Calculated properties

According to GGA-PBEsol, rutile-type TiO2 with 4 substitutional P and 1 vacancy, both on the Ti sublattice, per 16 formula units (stress-free P1 phase, most stable arrangement tested, ideal rutile frame with a ≤ b, single-domain state at fixed strain and 0 K) (remark: the same calculation in r2SCAN+rVV10 missed its lab check; the rutile cell can't hold a distortion that may lower it; the cell is polar, so this may be a frozen ferroelectric's response; undoped rutile TiO2 comes out much too soft) has a lowest eigenvalue of ε(0) of 20.7, a principal static dielectric constant ε2 (ε1 ≤ ε2 ≤ ε3) of 32.9 and a maximum principal static relative permittivity of 49.3.